| Compound | Case | Functional | Remark | Result |
|---|---|---|---|---|
| amorphous mixed oxide of indium, gallium and zinc in the atomic proportions 1:1:2 | O atom (bonded to 2 In and 2 Zn; 3.16 Å from the defect) at interstitial H (charge -1; as H on metal; nearest metals Zn at 1.7 Å, Zn at 1.9 Å, In at 2.2 Å, Zn at 2.7 Å and Ga at 3.5 Å) | HSE06 on r²SCAN geometries | such values missed their lab check; a learned potential made the glass; usually not the lowest form at this charge | ¹⁷O quadrupolar coupling constant C_Q 2.00 MHz |
| non-crystalline InGaZnO4 | O atom (neighbours Ga at 1.88 Å (which has 5 O), Zn at 2.08 Å (4 O), In at 2.12 Å (5 O), Zn at 2.44 Å (5 O)), undefected host, quenched structure no. 7 | r²SCAN | not checked against measurements; a learned potential made the glass | ΔE_B(O 1s, initial state) with respect to the pristine-film O average -0.17 eV |
| Al2O3 on Al0.25Ga0.75N(0001) | O vacancy (charge +2; 4.8 Å into the amorphous Al2O3 from the interface at the Ga face (0001) of Al0.25Ga0.75N; nearest its centre are Al at 2.1 Å, O at 2.5 Å and O at 2.7 Å) in a stack | PBEsol on HSE06 geometries | atoms' shifts narrowly missed their lab check; one small model of the interface; the glass has partly ordered; includes a wider rearrangement of the stack | defect-induced ΔE_B(Al 2p) (initial state, one atom 2.9 Å from the defect center, higher of 2 distinct values there) 0.44 eV; defect-induced initial-state O 1s core-level shift for one atom 2.9 Å from the defect center 1.15 eV; defect-induced ΔE_B(O 1s) (initial state, one atom 3.0 Å from the defect center, lower of 2 distinct values there) 0.74 eV; defect-induced ΔE_B(O 1s) (initial state, one atom 3.0 Å from the defect center, higher of 2 distinct values there) 1.17 eV; defect-induced ΔE_B(O 1s) (initial state, one atom 3.1 Å from the defect center, lower of 2 distinct values there) 0.35 eV; defect-induced ΔE_B(O 1s) (initial state, one atom 3.1 Å from the defect center, higher of 2 distinct values there) 0.48 eV |
| titanium-doped Hf0.5Zr0.5O2 in the polar Pca2_1 phase, Ti on 6.25% of cation sites | biaxially strained (-2%) (111) film, one Hf15Zr15Ti2O64 special quasi-random supercell, monodomain state, direction 1 the long axis and direction 3 the polar axis, with P measured from fluorite | LDA | not checked against measurements | piezoelectric charge constant d33,f of a clamped film, perpendicular to the film plane -2.23 pm/V |
| the reaction acac* + CH3CH2OH* → Hacac* + CH3CH2O* on Rh(111) | Hacac: acetylacetone (enol), acac: acetylacetonate | rev-vdW-DF2 | this method missed its lab check; a lower minimum lies just before the saddle | activation energy relative to the separately adsorbed reactants 0.11 eV |
| (110)Si/SiO2 structure | Si atom (bonded to 5 O at 1.65 to 1.83 Å; 1.8 Å from the defect's centre; 4.7 Å into the amorphous SiO2 from the interface) at an O dangling bond (backed by one Si) (charge -1; 5.8 Å into the amorphous SiO2 from the interface) in a stack | r²SCAN ΔSCF on HSE06 geometries | atoms' shifts narrowly missed their lab check; one small model of the interface; atoms move off their sites; the frozen core made Si's shifts 12% too large in test molecules | Si 2p core-level shift relative to the same atom in the defect-free structure -1.05 eV |
| B–hfac bond cleavage on Cu(111) (BOC(CF3)(CHC(CF3)(O))* → hfac* + B*) | hfac: hexafluoroacetylacetonate | RPBE//rev-vdW-DF2 | not checked against measurements | ΔE of reaction with adsorbates at infinite separation 1.99 eV |
| organosilicate glass (SiCOH) with CH3/Si = 1/3 (Si30C10O55H30 model) | one CH4 molecule, most favorable site in one cell, center to nearest glass atom 2.52 Å before insertion, shortest contact after insertion 2.38 Å for H–H | r²SCAN+rVV10 | not checked against measurements; the glass is a bond-switching model | energy of solution from the gas phase (negative if energetically favourable) -0.29 eV; zero-point energy (ZPE) contribution to the energy of solution 0.04 eV |